Computed values

Compound & Symmetry & Case & Functional & Remark & Result \\
\hline
an extra Mg atom in amorphous W64B20N16 & - & relaxed from the largest voids, mean over sites & r2SCAN & not checked against measurements; a learned potential made the glass; the glass settled further at some sites & solution energy relative to bulk Mg 0.70 eV \\
RuSi & Pm$\bar{3}$m & Y dopant on a Ru site (YRu), chemical-potential range limited by precipitation of the pure elements or by vacancies forming spontaneously, without other compounds as competing phases & PBEsol on r2SCAN geometries & not checked against measurements; may not be converged with the cell's size & defect formation energy of dissolved Y, Ru-rich chemical potentials, bulk Y reference 3.06 eV; defect formation energy of dissolved Y, Si-rich chemical potentials, bulk Y reference 2.14 eV \\
Nb4N3 & I4/mmm & interstitial Pd & optB86b-vdW on r2SCAN geometries & not checked against measurements & solution energy of Pd relative to bulk Pd 3.80 eV \\
IrO$_{2}$ & P4$_{2}$/mnm & Cr dopant on an Ir site (CrIr) & RPBE on r2SCAN geometries & not checked against measurements & Cr impurity formation energy, referenced to bulk Cr and bulk Ir -3.44 eV \\